First-principles data

* FePbF6 (Fm-3m): MS-PBEl net magnetic moment μ 0.5 μB/atom
* rhombohedral ordered In$_{0.6}$Ga$_{0.4}$As$_{0.4}$P$_{0.6}$ (R3m, #160): DFT-PBEsol atomic volume 24 Å3/atom
* orthorhombic Cu$_{2}$In$_{4}$SbPS$_{4}$ (C222, #21): DFT-PBEsol Voigt–Reuss–Hill shear modulus 23.71 GPa, modulus of elasticity (Hill average) 63.46 GPa, ν (Hill average) 0.339, polycrystalline P-wave velocity 4.366 km s⁻¹, polycrystalline transverse sound velocity 2.157 km s⁻¹, elastic Debye temperature θ$_{D}$ 251.5 K
* tetragonal Mg$_{2}$TiAl (P4/mmm, #123): DFT (LDA) atomic volume 18 Å3/atom
* rhombohedral ZnScSe$_{2}$ (R$\bar{3}$m, #166), keeping the MgScSe$_{2}$ lattice: DFT-PBEsol min. optical phonon freq. at Γ (imag. as negative) 80.56 cm^-1, basal-plane ρ$_{e}$-ph at 300 K 79.14 μΩ-cm, 300 K lattice-scattering resistivity along c 52.91 μΩ-cm, λ$_{ep}$ 0.466, electronic mean free path at T = 300 K 3.721 nm
* cubic MgTiPtCu (F$\bar{4}$3m, #216): EAM (force field) (remark: without LO-TO splitting) highest optical phonon frequency at Γ 326 cm^-1
* tetragonal YZnGa$_{2}$ (P4/mmm, #123): DFT-r2SCAN atomic volume 19 Å3/atom
* tetragonal CuGa$_{2}$S$_{4}$ (I$\bar{4}$, #82): DFT-r2SCAN min. optical phonon freq. at Γ (imag. as negative) 107.2 cm^-1
* MgCdIn4O8 (F-43m): PET-MAD-S 1.6 (machine-learned potential) polycrystalline P-wave velocity 5.766 km s⁻¹, polycrystalline transverse sound velocity 2.825 km s⁻¹, elastic Debye temperature θ$_{D}$ 398.3 K
* rhombohedral MgLu$_{2}$RhO$_{6}$ (R$\bar{3}$, #148): DFT-PBEsol formation energy -2.5 eV/atom
* trigonal CsNa$_{2}$I$_{3}$ (P$\bar{3}$m1, #164): DFT-r2SCAN min. optical phonon freq. at Γ (imag. as negative) 37.96 cm^-1
* InSn (P4/mmm), at 4 GPa: DFT-HSE06 theoretical E$_{gap}$ 0.0 eV [experiment: InSn (phase not stated) at ambient pressure: band gap = 0 eV (a metal, no gap)]